Simulation summary

Task: estimate the r2SCAN meta-GGA result for NiIr₃ in Pmmm.
Answer: states at the Fermi level per eV per atom of its element (Ni 3d) 0.97 and states at the Fermi level per eV per atom of its element (Ir 5d) 0.80

Task: estimate the r2SCAN meta-GGA result for ZrIrPtCu in Pmmm.
Answer: unscreened plasma energy of free electrons 3.32 eV, least unscreened plasma energy over polarisations 3.22 eV, lowest plasmon 13.69 eV, sunlight absorbed by an opaque piece 42 %, daylight through a 10 nm film 10 % and width of hyperbolic range 0.00 eV